* hydroxylated m-HfO2(-111) with 2.3 terminal and 2.3 bridging OH groups per nm², band of the C-F stretch of CF bonded to C and two F (mixed with the skeletal bend at C bonded to C and three F; one mode per cell) at the reacting site after the step OH* + CF3COOH → O2CCF3* + H2O, 1.3 nm² cell: r2SCAN+rVV10 (remark: not checked against measurements; the product may have lower forms) infrared intensity (per cell, field normal to the surface) 120 km/mol
* clean Si(001)-(2×1) surface, band of the twist of SiH2 bonded to C and Si (mixed with the rock of CH3 bonded to Si; one mode per cell) at the reacting site after the step SiH3CH3(g) → SiH2CH3* + H* (at the two atoms of one dimer (bare Si and bare Si)), 2.4 nm² cell: rev-vdW-DF2 (remark: not checked against measurements; the product may have lower forms) infrared intensity (per cell, field normal to the surface) 0.1 km/mol
* otherwise hydrogen-covered germanium (110) face, band of the bend of GeH bonded to three Ge (4 modes per cell) at the reacting site after the step GeH4(g) → GeH3* + H* (at two bonded surface atoms (bare Ge and bare Ge)), 1.4 nm² cell: GGA-PBEsol (remark: not checked against measurements; the product may have lower forms) infrared intensity (per cell, field normal to the surface) 2.4 km/mol
* a-SiO2 terminated by OH at an areal density of 4.1 nm⁻², band of the O-H stretch of OH bonded to Si (2 modes per cell) at the reacting site before the step O-H* + Si(nPr)(OMe)3 → O-Si(nPr)(OMe)2* + MeOH, 1.5 nm² cell: GGA-PBEsol (remark: not checked against measurements; one small patch, and a learned potential made the glass) infrared intensity (per cell, field normal to the surface) 67 km/mol
* clean Si0.75Ge0.25(001)-2×1, band of the antisymmetric Ge-H stretch of GeH3 bonded to Si (one mode per cell) at the reacting site after the step GeH4(g) → GeH3* + H* (at the two atoms of one dimer (bare Si and bare Si)), 2.4 nm² cell: rev-vdW-DF2 (remark: not checked against measurements; the product may have lower forms) infrared intensity (per cell, field normal to the surface) 0.1 km/mol
* β-Si3N4(0001) surface terminated with 6.0 NH2 and 6.0 NH per nm², band of the bend of NH bonded to two Si (the higher in wavenumber of 2 such; 2 modes per cell) at the reacting site before the step N-H* + MoCl5 → N-MoCl4* + HCl, 1.5 nm² cell: rev-vdW-DF2 (remark: not checked against measurements) infrared intensity (per cell, field normal to the surface) 21 km/mol
* AlN(10-10), with one F on each top Al and one H on each top N, band of the N-H stretch of weakly hydrogen-bonded NH bonded to three Al (6 modes per cell), 0.9 nm² cell: GGA-PBEsol (remark: not checked against measurements; rough, from few k-points) infrared intensity (per cell, summed over both in-plane directions) 350 km/mol
* adsorbate-free Ru(0001), band of the up-and-down vibration of H bonded to three Ru (one mode per cell) at the reacting site before the step Cl* + H* → HCl (earlier: HCl dissociates at a bond to H), 1.0 nm² cell: GGA-PBEsol (remark: not checked against measurements) infrared intensity (per cell, field normal to the surface) 0.0 km/mol